amorphous SiO2 with a surface OH density of 4.1 nm⁻², etch step (*O)2SiF2 + Cl2(g) → (*O)SiClF2 + *OCl (Cl2 breaking the Si-O back bond; once the site has reacted with 1 HF), at the Si that starts bonded to F at 1.57, F at 1.58, O at 1.61 and O at 1.61 Å, whose 1.61 Å bond breaks, 1.45 nm² cell
functional: r²SCAN+rVV10
remark: one patch of a glass that a learned potential made; one site of one small amorphous model; the surface is metastable, as it has a lower form
computed gap of the thin slab with its surface states (before the step): 6.25 eV
computed gap of the thin slab with its surface states (at the transition state): 3.47 eV
computed gap of the thin slab with its surface states (with the products adsorbed): 4.01 eV

otherwise saturated H/Si(110) surface, reaction SiH2CH3* + H* → SiH2* + CH4(g) (elimination from an adsorbed fragment; the group's CH3 leaves with the other site's H) at two bonded surface atoms (Si-SiH2CH3 and Si-H), 1.25 nm² cell
functional: HSE06-D3(BJ)//r²SCAN+rVV10
remark: its k-points omit Γ, so the gap may be too wide
computed gap of the thin slab with its surface states (before the step): 2.49 eV
highest occupied level of the slab (before the step, relative to vacuum): -5.38 eV
lowest unoccupied level of the slab (before the step, relative to vacuum): -2.89 eV
computed gap of the thin slab with its surface states (at the transition state): 2.22 eV

a-Si3N4 surface at coverages of 4.3 nm⁻² for NH2 and 4.3 nm⁻² for NH, etch step (*N)3Si(NH2) + H2O(g) → (*N)3Si(OH) + NH3(g) (H2O replacing NH2), at the Si that starts bonded to N at 1.72, N at 1.75, N at 1.77 and N at 1.77 Å, whose 1.72 Å bond breaks, 1.16 nm² cell
functional: HSE06-D3(BJ)//r²SCAN+rVV10
remark: its edge-sharing tetrahedra may be unusually reactive; one patch of a glass that a learned potential made; one site of one small amorphous model; the surface is metastable, as it has a lower form
computed gap of the thin slab with its surface states (after the step, with any gaseous product gone): 4.46 eV
highest occupied level of the slab (after the step, with any gaseous product gone, relative to vacuum): -5.34 eV
lowest unoccupied level of the slab (after the step, with any gaseous product gone, relative to vacuum): -0.87 eV